Calculated properties

## Ru(0001), with a quarter layer of O in hcp hollows (2×2), reacted RuO4 (split into O2Ru (on Ru) and 2 × O (on Ru)), coverage 0.99 per nm²
r²SCAN on r²SCAN+rVV10 geometries results
remark: other products may be lower
surface work function in the presence of the adsorbate: 5.76 eV